[HSE06 hybrid DFT] Ir2Ni8Zn(100) surface in C2/m, t_film = 12.2 Å (remark: doubtful: it includes the strain energy of another functional's geometry): E_surf = 0.86 J/m2
[HISS] CMn2Zn(11-20) surface in R-3m, t_film = 7.0 Å: theoretical energy band gap = 0.00 eV
[DFT-LDA] CuO6RhSr2, slab cut parallel to the (100) plane, thickness ≈ 10 Å, S substituted for the outermost O: magnetization M = 0.10 μ_B/atom
[r2SCAN meta-GGA] ClN2Sr2(010) surface in C2/c, t_film = 6.1 Å: work function φ = 1.53 eV
[DFT-LDA] L12 MnPt3 in Pm-3m: density of states N(E) averaged over approximately EF ± 0.4 eV = 0.908 states/eV per atom, spin polarization near the Fermi level = 42.15 %, maximum local spin moment = 3.498 μ_B [measured: ordered moment 3.6 μB (Cu3Au type, for Mn, 77 K, atomically ordered)]
[DFT (PBEsol)] FeNi3 in P6_3/mmc, Mn_Fe defect, 1 out of 6: density of states N(E) averaged over approximately EF ± 0.4 eV = 0.835 states/eV per atom, spin polarization near the Fermi level = -42.71 %, M_tot per cell = 28.51 μ_B, maximum local spin moment = 3.106 μ_B
[HSE06 hybrid DFT] AsGa3InP3 in R3m: theoretical largest gap near EF = 1.171 eV, theoretical energy separation between the highest filled and lowest empty states = 1.171 eV
[SevenNet-l3i5 (machine-learned potential)] Ni2Si2Yb(100) surface in I4/mmm, t_film = 3.9 Å: E_surf = 1.18 J/m2
[WC] Cu4Ni4Rh(110) surface in I4/mmm, t_film = 10.7 Å: density of states N(E) averaged over approximately EF ± 0.2 eV = 1.386 states/eV per atom, spin polarization near the Fermi level = -43.14 %, maximum local spin moment = 0.565 μ_B
[DFT (PBEsol)] PdNiIn2 in Fm-3m, neutral Ni vacancy, 32-atom cell: density of states N(E) averaged over approximately EF ± 0.4 eV = 0.434 states/eV per atom
[MACE-MPA-0 (machine-learned potential)] Pt5Sc in P6/mmm: bulk modulus K = 190 GPa
[r2SCAN meta-GGA] Pb8S3Se3Te2 in Pm, neutral V_Pb defect (site 3 of 8), 32-atom supercell, elemental reference states (remark: doubtful: the cells may differ in a second way, such as a distortion that only some of them made, so their differences needn't come from the stated change): ΔEf = 2.32 eV
[HSE06 hybrid DFT] Bi2S2Se(010) surface in Immm, t_film = 11.1 Å: IP = 5.59 eV
[r2SCAN+rVV10] ScCoPdZn in F-43m, Pt substituting for Pd, 1 in 8: density of states N(E) averaged over approximately EF ± 0.4 eV = 0.452 states/eV per atom
[r2SCAN+rVV10] As2Ni10PbSi in I4/mmm: formation energy from the elements = -0.17 eV atom⁻¹
[r2SCAN+SOC] AgCa2(101) surface in I4/mcm, t_film = 12.2 Å (remark: doubtful: it includes the strain energy of another functional's geometry): E_surf = 0.58 J/m2
[r2SCAN meta-GGA] B5CMo10 in F222, far configuration (remark: doubtful: the cell, or its vacuum, may be too small for this result): pairwise interaction energy ΔE_int (positive = repulsive) = -0.022 eV
[r2SCAN meta-GGA] Ag4TeO5 in I4/m, (001) surface, 7.8 Å film: CBM depth below vacuum = 5.26 eV
[r2SCAN meta-GGA] InRuSc, slab cut parallel to the (10-10) plane, slab thickness of about 11 Å, indexed in the ordered cell, In atoms nearest the surface replaced with Ge: work function φ = 4.24 eV
[r2SCAN meta-GGA] Cs2NiBrCl5 in I4mm, Te substituting for Br, 1 in 4: a-axis length = 7.504 Å, c-axis length = 9.985 Å, average distance from the impurity site to its closest neighbour = 2.329 Å, per-atom volume change ΔV/V0 = 3.399 %
[r2SCAN meta-GGA] CuNi(10-11) surface in R-3m, t_film = 4.3 Å: magnetization M = 0.40 μ_B/atom
[TM] GeHfO8Si2 in Cmm2, N_O defect (next to 1 Ge, 1 Hf and 1 Si), 1 out of 16 (remark: doubtful: it includes the strain energy of another functional's geometry): substitution energy = 4.67 eV
[DFT (PBEsol)] As5B4Ga in Imm2: formation energy from the elements = 0.02 eV atom⁻¹
[r2SCAN meta-GGA] Mg5SSe4 in I-4: theoretical energy band gap = 3.45 eV